Task: estimate the DFT (r2SCAN) result for BiP3O9 (C2221).
Answer: pressure derivative of the band gap 97.5 meV/GPa, theoretical bandgap volume deformation potential α_V -6.65 eV, theoretical direct band gap deformation potential ∂E_g,dir/∂ln V -7.59 eV and K 68.2 GPa

Q: What does r²SCAN+rVV10 give for Bi3InSn2Se8 (C2/m)?
A: The average net Bader charge per Bi atom is 1.13 e, the average net Bader charge per In atom is 1.24 e, the average net Bader charge per Sn atom is 0.94 e and the average net Bader charge per Se atom is -0.81 e.

Task: estimate the r²SCAN+rVV10 result for Na3La2PuSe6 (C2/m).
Answer: E_above_hull 1 meV atom⁻¹, cohesive energy (E_coh) 4.58 eV per atom, crystal density 5.36 g cm⁻³ and formation energy per atom including spin-orbit coupling -1.922 eV per atom

Task: estimate the r²SCAN shifted to the HSE06 gap+SOC result for PaOSeI (R3m).
Answer: theoretical absorption onset relative to the band gap 0.15 eV, E_onset (direct absorption, α = 10/μm) 1.84 eV, absorption coefficient at 589 nm from direct transitions 18 per μm and ideal PCE at 0.5 μm absorber thickness (direct transitions only) 27.9 %